DFT results

1. 4H-SiC (P6₃mc), defect pair of a B-on-Si substitution and a P-on-Si substitution, 4H polytype, charge 0, on the Si site with 4 C at 1.89 to 1.90 Å and the Si site with 4 C at 1.88 to 1.89 Å, atom: P with 4 C at 1.82 to 1.84 Å, part of the defect: PBEsol ΔSCF on r2SCAN geometries (remark: such values missed their lab check, which had only other elements) P 2p binding energy minus that of phosphorus substituting for silicon in charge state +1 -0.50 eV
2. otherwise H-passivated Si(001)-2×1 surface, reaction SiH3* + H* → SiH2* + H2(g) (elimination from an adsorbed fragment; the group's H leaves with the other site's H) at the two atoms of one dimer (Si-SiH3 and Si-H), 2.36 nm² cell: rev-vdW-DF2//r2SCAN+rVV10 (remark: not checked against measurements; the path's product lies well above the lowest) ΔE‡_rev (adsorbed products) 0.00 eV
3. a-SiO₂ with a surface OH coverage of 4.1 per nm², reaction O-H* + Ru(EtCp)2 → O-Ru(EtCp)* + EtCpH (Ru(EtCp)2 = bis(ethylcyclopentadienyl)ruthenium) at a full inhibitor layer of methanesulfonic acid (bound by MeSO3H + OH* → CH3SO3* + H2O; 3.4 per nm²), less one molecule per cell,, 1.45 nm² cell: optB88-vdW//r2SCAN+rVV10 (remark: not checked against measurements; from a constrained structure, not a true saddle; one patch of a glass that a learned potential made; the slab has a lower form) transition-state energy referenced to the reactants at infinite separation 1.65 eV, reaction barrier from the adsorbed state 2.80 eV
4. amorphous indium-gallium oxide (3:1 In:Ga), In atom (bonded to 6 O; to 5 O without the defect; 2.49 Å from the defect) at interstitial H (charge +1; as a hydroxyl; nearest metals In at 2.5 Å, In at 2.7 Å, In at 2.7 Å, In at 2.9 Å and In at 3.0 Å): HSE06 on r2SCAN geometries (remark: such values missed their lab check, which had only other elements; a learned potential made the glass; includes a lasting rearrangement of the glass) ¹¹⁵In quadrupolar coupling constant C_Q 184 MHz
5. CuInP₂S₆ monolayer (CuInP₂S₆-type), at +2% biaxial strain, relaxed from a polar start, dipole pointing up: HSE06 on r2SCAN+rVV10 geometries (remark: not checked against measurements) K-point valence band edge referenced to the upper vacuum level -6.596 eV, vacuum-aligned CBM at the Gamma point (top-side vacuum reference) -3.993 eV
6. amorphous InGaZnO₄ surface at a coverage of 6.9 OH per nm², C atom (bonded to H and 2 C; one of 4 alike) of intact adsorbed InCp, coverage 0.86 per nm²: r2SCAN on r2SCAN+rVV10 geometries (remark: one small patch, and a learned potential made the glass; the surface is metastable, as it has a lower form; partly dissociated, with a bond stretched by over 18%) ground-state partial charge on C from Bader analysis 0.01 e, net Bader charge of the core-ionized carbon atom, core-hole charge included -1.24 e, change in adsorbate Bader electron population from the ground state to the core-hole state (overestimates electron transfer) 0.18, max–min spread in initial-state C 1s chemical shifts among like atoms 0.23 eV
7. dissociative ionization of gaseous GeBrI₂ into GeI₂ + Br⁺ + 2 e⁻ by electron impact: ωB97M-V//ωB97X-D3(BJ) (remark: not checked against measurements) 0 K thermochemical limit for the reaction 13.28 eV
8. monoclinic HfO₂ (P2₁/c), defect pair of a C-on-O substitution and a Mg-on-Hf substitution, charge +1, at a 3-fold site of O, C1 symmetry: r2SCAN average distance between the defect C atom and 2 neighboring O atoms 1.430 Å, net spin magnetic moment 1 μB
9. otherwise H-terminated GaN(0001) with one Al atom substituted at the nearest equivalent top-layer site not bonded to the reaction site, reaction NH3(g) + CH3* → NH2* + CH4(g) (exchange with a surface group; the molecule's H atom bonds to the surface group's C atom, and the rest of the molecule stays on the surface) at a surface Ga atom, H on three top atoms in four, a neighbouring Ga bears H, 1.05 nm² cell: r2SCAN+rVV10 (remark: not checked against measurements) reactant adsorption energy (negative if bound) -2.03 eV, reaction energy ΔE, separated reactants → separated products -0.84 eV, reaction energy to the adsorbed product state, referenced to the separated reactants, before desorption -0.70 eV
10. gaseous CClBr2I, name: dibromochloroiodomethane: ωB97M-V//ωB97X-D3(BJ) I 5p character of the added electron's orbital in the geometry-optimised anion 34 %, C 2p character of the added electron's orbital in the geometry-optimised anion 25 %, C 2s character of the added electron's orbital in the geometry-optimised anion 15 %, Br 4p character of the added electron's orbital in the geometry-optimised anion 15 %, Cl 3p character of the added electron's orbital in the geometry-optimised anion 6 %, contribution from outside the free atoms' occupied shells to the extra electron's orbital in the optimised anion 4 %
11. the coincidence interface of Mo(110) with N-terminated TiN(111), matched at 14:13 surface cells, rotated by 0.8°, TiN strained by 0.2% and -2.7%: r2SCAN (remark: an idealized interface) d_min(Mo-N) across the interface 2.07 Å, d_min(Mo-Ti) across the interface 2.92 Å
12. amorphous gallium-zinc oxide (1:1 Ga:Zn), Zn atom (bonded to 4 O; 3.69 Å from the defect) at an O vacancy holding one H (charge +1; as H on metal; the missing O was bonded to 2 Ga and 2 Zn; nearest metals Zn at 1.6 Å, Zn at 1.9 Å, Ga at 3.1 Å, Zn at 3.1 Å and Ga at 3.2 Å): r2SCAN (remark: such values missed their lab check; a learned potential made the glass; includes a lasting rearrangement of the glass) electric quadrupole interaction constant C_Q(⁶⁷Zn) -15.9 MHz, asymmetry ηQ of the quadrupole coupling tensor 0.43
13. *CH₃CH₂CH₂CH₃ → *CH₃CH₂CH₂CH₂ + *H over Ir(111): rev-vdW-DF2 carbon-hydrogen distance in the activated complex (bond being broken) 1.53 Å, absolute value of the transition-state imaginary frequency, frozen slab 867 cm⁻¹, q_ads(TS), net Bader charge 0.10 e, ZPE(TS) − ZPE(reactant state) -0.12 eV
14. gaseous Ir(MeCp)(CO), name: carbonyl(methylcyclopentadienyl)iridium: ωB97X-D3(BJ) (remark: a ground state's spin is unsure) zero-point vibrational energy 3.283 eV
15. gaseous acetic acid (AcOH), O atom (bonded to H and C), isolated molecule: HSE06 ΔSCF on r2SCAN+rVV10 geometries O 1s ionization potential (IP, relative to vacuum, aligned to one experimental line) 540.15 eV, shift in O 1s core ionisation energy relative to oxygen attached to 2 H in H₂O gas 0.25 eV
16. non-crystalline In₂O₃, In atom (bonded to 6 O; 2.67 Å from the defect) at interstitial H (charge -1; as a hydroxyl; nearest metals In at 2.6 Å, In at 2.7 Å, In at 3.0 Å, In at 3.1 Å and In at 3.2 Å): r2SCAN (remark: not checked against measurements; a learned potential made the glass; it may ionize in a larger cell; metals trap two of the electrons, and in HSE06 such forms are almost never as stable as charge +1; includes a lasting rearrangement of the glass; without the cell's charged background, about 0.2 eV higher per unit of positive charge; with the core hole its sign may differ) initial-state In 1s binding energy relative to the average for indium in the defect-free film 0.12 eV, initial-state ΔBE(In 1s) vs. the same atom without the defect 0.29 eV
17. CdSrGe (Pnma), r2SCAN structure, axes b < a < c: r2SCAN (remark: its Fermi surface is small, so slight doping could change this greatly) areal ballistic conductance for transport normal to the (001) plane 0.0548 ×10¹⁵ S/m², areal ballistic conductance for transport normal to the (100) plane 0.0353 ×10¹⁵ S/m², areal ballistic conductance for transport normal to the (010) plane 0.0455 ×10¹⁵ S/m², areal ballistic conductance for transport normal to the (110) plane 0.0434 ×10¹⁵ S/m², areal ballistic conductance for transport normal to the (101) plane 0.0475 ×10¹⁵ S/m², areal ballistic conductance for transport normal to the (011) plane 0.0486 ×10¹⁵ S/m²
18. amorphous Ga-Zn oxide (Ga:Zn = 1:5), Zn atom (with a share of the trapped electrons; neighbours O at 1.96 and 2.01 Å; nearest metal Zn at 2.53 Å; 1.6 Å from the defect) at an O vacancy (charge 0; the missing O was bonded to 4 Zn; nearest metals Zn at 1.5 Å, Zn at 1.6 Å, Zn at 2.3 Å, Zn at 2.4 Å and Zn at 3.6 Å): r2SCAN (remark: not checked against measurements; a learned potential made the glass; with the core hole its sign may differ) initial-state Zn 1s binding energy relative to the average for zinc in the defect-free film 1.37 eV, initial-state ΔBE(Zn 1s) vs. the same atom without the defect 0.26 eV
19. gas-phase dissociation MoCp(CO)(NO)⁻ → Mo(CO)(NO) + Cp⁻: ωB97M-V//ωB97X-D3(BJ) (remark: not checked against measurements; the double hybrid and the other functionals disagree; a ground state's spin is unsure) fragmentation energy at 0 K 4.31 eV
20. phosphosilicate glass with one P to eight Si (modelled as Si32P4O74), reaction P-O + HCl → P-Cl + H-O of one molecule with one P-O bond, at one 1.57 Å bond picked as typical, with the attacked P bonded to 4 O, and the leaving O to 1 P and 1 Si at an angle of 134° to the bond, at the transition state: r2SCAN+rVV10 (remark: the glass is a bond-switching model) r(P_attacked–O_leaving) 2.23 Å, internuclear distance r between the attacked phosphorus and the chlorine of the attacking molecule 2.27 Å, r(Cl_mol···H_transferred) 2.05 Å, distance of the transferred hydrogen atom from the leaving oxygen atom 0.98 Å
21. pristine Cu(111), band of the antisymmetric Hf-Cl stretch of Cl bonded to Hf (2 modes per cell) at the reacting site after the step HfCl4 → HfCl3* + Cl*, 0.9 nm² cell: rev-vdW-DF2 (remark: such values missed their lab check in r2SCAN+rVV10; the product may have lower forms) mean harmonic wavenumber weighted by IR intensity 359 cm⁻¹
22. substrate-free ZrO₂ film 6 cation layers thick, cut parallel to the (001) plane of the tetragonal P42/nmc crystal, indexed on a 3.6 × 3.6 × 5.2 Å cell, 1×2 cell, bare: r2SCAN+rVV10 (remark: not checked against measurements) mean bond length of surface oxygen with 2 cation neighbours 2.03 Å, mean Bader charge qB of μ_2-O at the surface -1.27 e, mean bond length of surface oxygen with 4 cation neighbours 2.25 Å, mean Bader charge qB of μ_4-O at the surface -1.34 e
23. conversion of Ta(NH₃)F₃* to Ta(NH₂)(HF)F₂* on N-terminated ε-TaN(101̄1): harmonic transition-state theory on r2SCAN+rVV10//rev-vdW-DF2 (remark: the same calculation in rev-vdW-DF2 missed its lab check on barriers; the saddle has no imaginary mode on a rigid slab; a lower path, on which other bonds change too, may exist) 200 °C forward rate constant, log10(k/s⁻¹) -8.9, 300 °C forward rate constant, log10(k/s⁻¹) -5.0, 400 °C forward rate constant, log10(k/s⁻¹) -2.3, log10(k_−1/s⁻¹), reverse step, T = 300 °C 5.0
24. single Ti atom on free-standing ML 1H-NbS₂ with one empty S column, at the transition state for passing through: rev-vdW-DF2 sheet distortion energy (E_dist) 2.43 eV